| compound | case | theory | remark | thermodynamically stable charge state for all Fermi levels in the Si0.5Ge0.5 gap [e] |
|---|---|---|---|---|
| near-interface oxygen interstitial in HfO2/SiO2/strained Si0.5Ge0.5(001) (lattice-matched in plane to Si) | a-SiO2 region, 0.1 Å from interface 1 (top face of Si0.5Ge0.5(001) facing SiO2), 2×Si at q = 0, 2×Si at q = -2 | r²SCAN | one site in one model; shallow levels aren't counted; the defect moves or rebonds away from this site | 0.00 |
| Si dangling bond (backed by three O) with added OH near the interface of SiO2 on Si0.5Ge0.5(001) strained to Si | 3.2 Å from interface 2 on the amorphous SiO2 side | HSE06 | one site in one model; shallow levels aren't counted; a lower structure may be missing | 0.00 |